* T2-MgAl2C2 (P-3m1): HSE06 total magnetic moment per atom 0.00 μ_B/atom
* palmierite-type Ba3Nb2O8 (R-3m), (10-11) surface: HSE06, as a correction to r2SCAN (remark: about 1.4 eV more on a face of like energy; the crystal distorts in a learned potential) E_vac − E_VBM (HSE06) 5.79 eV, depth of the HSE06 conduction band minimum below the vacuum level -0.35 eV
* ZrOSe (P2₁3): r²SCAN elastic shear modulus 55 GPa, modulus of elasticity 145 GPa
* CuAlSnS4 (P4122): r2SCAN+rVV10 formation energy from the elements -0.80 eV per atom
* scheelite-type HfGeO₄: HSE06 (on a learned potential's structures, which DFT didn't relax again where its forces were small, with any size correction from that potential's own relaxations, and in HSE06's lattice) HSE06 migration energy for three-dimensional vacancy-mediated O diffusion 1.49 eV
* Rb4OI2 (I4/mmm): HSE06 computed energy gap 1.99 eV
* HfSn15Te16 (R-3m): r2SCAN+rVV10 volume 31.3 A^3/atom
* VMn₂SbO₆ (P1): r2SCAN+U computed Eg^dir 1.43 eV, computed SOC-corrected band gap 1.38 eV
* Mg₄Se₃S (R3m), scandium substitutional on magnesium: the study of a defect in HSE06 (with r2SCAN+rVV10's lattice and size correction) depth of the defect donor level from the conduction band edge (HSE06 hybrid functional) 0.60 eV, HSE06-calculated depth ΔE of the deepest defect level from the closer of Ec and Ev 0.60 eV
* In₄Se₃S (P6₃mc), (112̄0) surface: r²SCAN (remark: on (11−20), C next to In, H to Se) DFT-r2SCAN reaction barrier for CH₄ dissociation from the adsorbed molecular precursor 1.54 eV, r2SCAN E_act for surface dissociation of CH₄ (gas-phase initial state) 1.372 eV, adsorption energy ΔE_ads of CH₄ dissociated into neighboring fragments, calculated with r2SCAN 0.30 eV, transition-state energy ETS for dissociative adsorption of CH₄ (r²SCAN) 1.37 eV
* ZnCu₂GeTeS₃ (Cm): HSE06 computed Eg^dir 1.13 eV
* CoLa₄O₈ (Cmmm): HSE06 (remark: the magnetic order is undecided) total magnetic moment per atom 0.00 μ_B/atom
* HfMgF₆ (Fm3̄m): r²SCAN total magnetic moment per atom 0.00 μ_B/atom
* GaFe₇ (Im3̄m): r²SCAN volume 11.9 A^3/atom
* Mg₂₃Ba₆ (Fm3̄m): r2SCAN+rVV10 (remark: the magnetic order is undecided) maximum on-site magnetic moment 0.03 μB, saturation magnetic polarisation Js 0.01 T, modulus of the electron spin polarization P(EF) 1 %
* Sn₂LiSe₃ (Immm): r2SCAN+rVV10 formation energy from the elements -0.69 eV per atom
* UMgSr₂O₆ (P2₁/c): r2SCAN+rVV10 ρ 6.50 g/cm^3, energy relative to competing phases -2 meV atom⁻¹, atomisation energy per atom 6.24 eV per atom
* SnMg₂SiN₄ (I4̄2m): r²SCAN total magnetic moment per atom 0.00 μ_B/atom
* ThY₄N₅ (I4/m), (3 1 0) surface: r2SCAN+rVV10 surface formation energy 1.34 J/m2
* Co7Pd24Pb (Pm-3m): r²SCAN volume 14.6 A^3/atom
* Cu₄MgY₂Ge₄ (Immm): r²SCAN formation energy from the elements -0.49 eV per atom
* CoHfGe (Pnma), double counting: fixed, kelvin: 600: r2SCAN+DMFT at 600 K with a fixed double counting, paramagnetic DMFT spectral gap in the paramagnetic state 0.0 eV, DMFT mass renormalization 1.36, Sommerfeld coefficient γ per formula unit from DMFT 8.5 mJ/(mol K²), maximum persistent local magnetic moment along one axis in the paramagnetic state (DMFT) 0.25 μB
* Li2ZnSiS4 (Pc): r2SCAN+rVV10 ρ 2.55 g/cm^3, energy relative to competing phases -25 meV atom⁻¹, atomisation energy per atom 3.93 eV per atom
* PdMg₂Sc₂ (I4/mmm): r²SCAN total magnetic moment per atom 0.00 μ_B/atom